{"compound": "Ca24Mg7ScO32", "space_group": "Fmmm", "method": "r2SCAN0", "calculated band gap [eV]": 0.00}
{"compound": "As8Te3", "space_group": "R-3m", "method": "r2SCAN+D4", "shear modulus [GPa]": 25, "Young's modulus [GPa]": 62}
{"compound": "Pb5HfTi4O15", "space_group": "Cm", "method": "r2SCAN meta-GGA", "density [g/cm³]": 8.26, "energy above competing phases [meV/atom]": 12, "cohesive energy [eV/atom]": 5.85}
{"compound": "Nb2AlC MAX phase", "system": "(0001) facet", "method": "the study of adsorption in HSE06 (starting from r2SCAN's structures)", "adsorption energy of H by HSE06 [eV]": -1.41}
{"compound": "B6P", "space_group": "R-3m", "method": "HSE06 hybrid DFT", "volume [Å³/atom]": 8.7}
{"compound": "Cu6Zn3Sn3Se4S8", "space_group": "Cm", "system": "Ni interstitial defect", "method": "r2SCAN, against HSE06's band edges", "defect's donor level, below the conduction-band bottom [eV]": 0.45, "defect's deepest level, from the nearer band edge [eV]": 0.45}
{"compound": "WO3", "space_group": "P2_1/c", "observed": "WO3 (monoclinic, P21/c): band gap 2.8 eV", "method": "HSE06 hybrid DFT", "calculated band gap [eV]": 3.11}
{"compound": "Mg2Sn2As3P", "space_group": "C2", "system": "(31-1) facet", "method": "r2SCAN+rVV10", "surface energy [J/m2]": 0.81}